First-principles data

rhombohedral SrMnO2 (R-3m) by r2SCAN+U => average sound velocity v_m 3.06 km/s, longitudinal sound velocity along the fastest direction 6.32 km/s, slowest speed of sound in any crystal direction 1.91 km/s, Z_ac (polycrystalline) 30.2 MRayl, κ_min (Cahill, 300 K) 0.96 W/m-K
hexagonal Pt2HfSi (P6_3/mmc) by r2SCAN => modulus of rigidity (G) 72.7 GPa, elastic modulus 196 GPa
tetragonal FeHfTaO6 (P4_2nm) by PBE => max. atomic moment 3.82 Bohr magnetons, volume magnetization μ_0M 0.00 T, ferromagnetic stabilization energy relative to the lowest competing magnetic order -8 meV per magnetic atom
tetragonal Cs2PbCrCl6 (I4/m) by r2SCAN+rVV10 => theoretical band gap 0.13 eV
hexagonal HgTaS2 (P-6m2) by r2SCAN => theoretical band gap 0.00 eV
tetragonal titanium monohydride (P-42m) by r2SCAN => average volume per atom 9.9 Å3/atom
tetragonal NaAg5F4 (I4mm) by HSE06 => theoretical band gap 3.09 eV
trigonal Li6O(O2)2 (P31m) by derived from G0W0 from HSE06 => E_g(G0W0) − E_g(HSE06) 2.35 eV
Co3Ru6Ga7 (P4/mmm) by PBE => average volume per atom 13.3 Å3/atom
tetragonal Cu2ZnTiS4 (I-4) by r2SCAN => average volume per atom 20.6 Å3/atom
trigonal Cu3TiCl6 (P31m), bands: r2scan by r2SCAN => bandwidth W of the frontier d states 0.42 eV, dominant hopping parameter t for the frontier d bands 0.070 eV, dimensionality of the strong-hopping network 1, spread of the on-site energies of the frontier d orbitals 0.11 eV
TlCuSe (Cmcm) by r2SCAN => enthalpy of formation -0.23 eV atom⁻¹; vs experimental value: TlCuSe (P4/nmm): formation enthalpy = -80.5 kJ/mol, or -0.278 eV/atom (298 K, EMF)
cubic LiAl3P2S2 (F-43m) by r2SCAN => theoretical density 2.23 g/cc, E_hull (compound itself excluded from the hull) 178 meV per atom, cohesive energy per atom 4.06 eV atom⁻¹
hexagonal Y2NiAs2 (P6_3/mmc) by r2SCAN => enthalpy of formation -1.42 eV atom⁻¹
hexagonal barium titanium sulfide (P6_3/mmc) by r2SCAN+rVV10 => theoretical density 4.10 g/cc, E_hull (compound itself excluded from the hull) 11 meV per atom, cohesive energy per atom 5.24 eV atom⁻¹
trigonal Li2BaHfSi2O8 (P312) by HSE06 => theoretical band gap 3.99 eV
LiTlS2 (I-42d) by PBE => enthalpy of formation -0.64 eV atom⁻¹
hexagonal Au6In2Ga (P-62m) by r2SCAN => K_0 97 GPa
rhombohedral CeCoF6 (R-3) by r2SCAN+U => average volume per atom 15.8 Å3/atom
cubic ordered Cd0.25Zn0.75S (P-43m) by r2SCAN => K_0 73 GPa
tetragonal MgPdIn (I4mm) by r2SCAN+rVV10 => theoretical density 7.65 g/cc, E_hull (compound itself excluded from the hull) 8 meV per atom, cohesive energy per atom 3.50 eV atom⁻¹, total DOS at the Fermi energy 0.27 per eV per atom
tetragonal ThU3N4 (P4/mmm) by r2SCAN => max. atomic moment 1.61 Bohr magnetons, volume magnetization μ_0M 0.00 T, spin polarization ratio at the Fermi energy (absolute value) 0.0 %, ferromagnetic stabilization energy relative to the lowest competing magnetic order -6 meV per magnetic atom
CsCu3I4 (P2) by r2SCAN+rVV10 => theoretical density 4.96 g/cc, E_hull (compound itself excluded from the hull) 40 meV per atom, cohesive energy per atom 2.93 eV atom⁻¹
rhombohedral Li4CaO3 (R-3m) by r2SCAN => theoretical density 2.53 g/cc, E_hull (compound itself excluded from the hull) 18 meV per atom, cohesive energy per atom 4.39 eV atom⁻¹
MnPoO3 (Pnma) by a study of an altermagnet's splitting in HSE06 (with r2SCAN+U's k-mesh correction) (remark: from a coarse k-mesh) => HSE06-calculated average altermagnetic (AM) splitting of opposite-spin bands 0.017 eV
hexagonal Lu11Ag9F42 (P-6) by HSE06 => theoretical smallest direct band-gap energy E_g,dir 4.70 eV
hexagonal LiCo3B2 (P6/mmm) by r2SCAN => enthalpy of formation -0.08 eV atom⁻¹
orthorhombic CsRbO (Pnma) by r2SCAN => average volume per atom 26.2 Å3/atom
SrLaNiO4 (I4mm) by PBE => theoretical density 6.31 g/cc, E_hull (compound itself excluded from the hull) -8 meV per atom, cohesive energy per atom 5.64 eV atom⁻¹, total DOS at the Fermi energy 0.18 per eV per atom
rhombohedral ThTi2H6 (R3), temperature: 300 by PET-OMat, anharmonic (SCPH) (on a structure that the potential relaxed and DFT didn't) => minimum static SCPH frequency in the supercell at room temperature with a machine-learning interatomic potential 58 1/cm, static frequency of the softest cell-doubling mode at room temperature (SCPH, machine-learned potential) 58 1/cm, SCPH anharmonicity score at room temperature computed with a machine-learned interatomic potential 0.51, vibrational free energy at room temperature from SCPH with a machine-learned potential 120.2 meV per atom, onset temperature of phonon stability (SCPH, ML potential) 0.0 K
trigonal ScMgIn (P3m1), compare: mixture by RPBE against the same mixture => RPBE energy relative to the mixture of competing phases 38 meV per atom
monoclinic Na5NpO6 (C2/m) by r2SCAN => theoretical density 4.83 g/cc, E_hull (compound itself excluded from the hull) -40 meV per atom, cohesive energy per atom 4.50 eV atom⁻¹